{"formula": "CaGaGeRh₂", "sg": "I4mm", "case": "(100) face, 6.2 Å film", "xc": "r2SCAN", "E_surf [J m⁻²]": 1.6}
{"formula": "La4In2O", "sg": "I4/mmm", "case": "(100) surface, 9.8 Å film", "xc": "HSE06", "remark": "doubtful: it includes the strain energy of another functional's geometry", "E_surf [J m⁻²]": 0.9}